Relaxed structures from a DFT study of the reaction Ni(EtCp)2* → Ni(EtCp)* + (EtCp)* on Ni/Si-terminated NiSi(111) precovered with 5.2 Cl per nm²

They can include metastable forms and reference structures, such as a clean host or a free molecule. Learned potentials proposed many of the starting structures, and made any amorphous part.

A slab (Cl8Ni56Si64), relaxed in rev-vdW-DF2 with the first 68 atoms held:
128
Lattice="12.7812 0 0 -2.3901 12.0786 0 0 0 27.5" pbc="T T F"
Si 12.391 1.375 6
Si 5.402 4.395 6
Si 11.195 7.415 6
Si 4.207 10.434 6
Ni 7.761 0.351 6.214
Ni 0.773 3.371 6.214
Ni 6.566 6.391 6.214
Ni -0.422 9.41 6.214
Si 2.795 2.331 6.349
Si 8.588 5.351 6.349
Si 1.6 8.37 6.349
Si 7.393 11.39 6.349
Si 8.068 2.721 6.425
Si 1.08 5.741 6.425
Si 6.873 8.76 6.425
Si -0.115 11.78 6.425
Ni 10.09 1.681 6.56
Ni 3.102 4.701 6.56
Ni 8.895 7.721 6.56
Ni 1.907 10.74 6.56
Si 5.46 0.657 6.774
Si 11.253 3.677 6.774
Si 4.265 6.697 6.774
Si 10.058 9.716 6.774
Ni 4.741 2.824 7.511
Ni 10.534 5.844 7.511
Ni 3.546 8.863 7.511
Ni 9.339 11.883 7.511
Ni 1.213 1.257 7.78
Ni 7.007 4.277 7.78
Ni 0.018 7.296 7.78
Ni 5.811 10.316 7.78
Si 7.483 0.404 8.517
Si 0.494 3.424 8.517
Si 6.288 6.443 8.517
Si -0.701 9.463 8.517
Ni 8.646 2.4 8.731
Ni 1.658 5.42 8.731
Ni 7.451 8.439 8.731
Ni 0.463 11.459 8.731
Si 10.668 1.36 8.866
Si 3.16 1.75 8.942
Si 3.68 4.379 8.866
Si 8.953 4.77 8.942
Si 9.473 7.399 8.866
Si 1.965 7.789 8.942
Si 2.485 10.419 8.866
Si 7.758 10.809 8.942
Ni 5.182 0.71 9.077
Ni 10.975 3.73 9.077
Ni 3.987 6.749 9.077
Ni 9.78 9.769 9.077
Si 6.345 2.706 9.291
Si -0.643 5.725 9.291
Si 5.15 8.745 9.291
Si -1.838 11.765 9.291
Ni -0.167 1.853 10.028
Ni 5.627 4.873 10.028
Ni -1.362 7.892 10.028
Ni 4.432 10.912 10.028
Ni 9.087 0.286 10.296
Ni 2.099 3.305 10.296
Ni 7.892 6.325 10.296
Ni 0.903 9.345 10.296
Si 8.368 2.453 11.033
Si 1.38 5.472 11.033
Si 7.173 8.492 11.033
Si 0.185 11.512 11.033
Ni 3.737 1.441 11.205
Ni 2.551 7.476 11.188
Ni 9.54 4.482 11.268
Ni 8.337 10.502 11.266
Si 5.743 0.364 11.41
Si 11.03 0.794 11.404
Si 11.569 3.423 11.405
Si 4.031 3.819 11.443
Si 4.557 6.416 11.429
Si 9.841 6.847 11.397
Si 10.368 9.455 11.418
Ni 4.859 8.765 11.541
Si 2.846 9.838 11.475
Ni 6.053 2.74 11.562
Ni -0.893 5.782 11.591
Ni -2.092 11.81 11.579
Si 1.44 1.74 11.769
Si 7.238 4.734 11.756
Si 0.267 7.777 11.768
Si 6.026 10.785 11.802
Ni 7.684 0.9 12.537
Ni 6.424 6.931 12.732
Ni 9.963 2.329 12.828
Ni 0.626 3.946 12.77
Ni 8.758 8.361 12.843
Ni -0.566 9.98 12.784
Ni 1.748 11.404 12.844
Ni 2.955 5.373 12.853
Si 2.32 7.487 13.537
Ni 11.483 0.404 13.579
Si 3.45 1.411 13.555
Ni 4.531 3.465 13.633
Si 9.193 4.348 13.636
Ni 10.271 6.439 13.567
Si 8.011 10.394 13.648
Ni 3.407 9.567 13.683
Ni 1.053 1.626 13.92
Ni 6.853 4.579 13.923
Ni -0.11 7.654 13.917
Si 5.464 8.633 13.851
Si 6.425 2.326 13.952
Si -0.653 5.343 14.011
Ni 5.68 10.826 14.022
Si -1.812 11.403 14.011
Si 3.685 11.932 14.021
Si 4.847 5.727 14.12
Si 9.328 0.589 14.215
Si 11.791 2.709 14.172
Si 10.617 8.727 14.16
Si 2.348 3.594 14.283
Si 8.118 6.571 14.257
Si 1.18 9.621 14.278
Cl 1.257 0.259 15.884
Cl 0.074 6.301 15.86
Cl 4.52 6.4 16.094
Cl 10.397 9.057 16.233
Cl 11.429 2.904 16.251
Cl 7.904 6.759 16.311
Cl 1.209 9.871 16.344
Cl 2.267 3.75 16.352
